Simulation summary

## trigonal CsRbCd2Sb2 in P-3m1, #164
r²SCAN+rVV10 results
rate of change of the band gap with pressure: 120 meV/GPa
theoretical volume deformation potential of the band gap a_V: -2.57 eV
theoretical volume deformation potential of the minimum direct band gap: -2.57 eV
B: 21.5 GPa

## SrRh2SiP in I4mm
r²SCAN results
remark: metallic, and in good metals electrons carry most of the heat
K/G: 1.27
v_l: 4.80 km/s
transverse sound velocity: 2.98 km/s
average sound velocity: 3.28 km/s
Debye temperature (Θ_D): 376 K
theoretical minimum κ_L: 0.89 W/(m·K)

## monoclinic Pt8Al2Si in C2/m, #12
r²SCAN results
EFG tensor eigenvalue V_zz for Al: 2.50 ×10²¹ V/m²
EFG asymmetry parameter η at the Al site: 0.43
magnitude of C_Q(Al): 8.85 MHz
max. NQR freq. (Al): 2.57 MHz
EFG tensor eigenvalue V_zz for Si: -1.20 ×10²¹ V/m²
EFG asymmetry parameter η at the Si site: 0.35

## tetragonal Sc3MgRu2 in P4/mmm, #123
r²SCAN results
shear modulus G: 43.4 GPa
elastic modulus: 111 GPa
Poisson ratio: 0.28
crystallographic density D_x: 5.29 g/cc
B: 80.7 GPa
Ranganathan–Ostoja-Starzewski anisotropy index: 0.51